Cu2CdGeTeSSe2 (space group Cm) | rev-vdW-DF2 | ΔH_mix relative to Cu2CdGeS2Se2 (Fmm2) and Cu2CdGeTe2Se2 (Fmm2) -0.882 meV atom⁻¹